First-principles data

Task: estimate the r2SCAN+U+rVV10 shifted to the HSE06 gap result for K6Fe3Br14 (P1).
Answer: refractive index at 589 nm (at 3° from a) 1.90, refractive index at 589 nm (at 51° from b) 1.93 and refractive index at 589 nm (at 21° from c) 1.93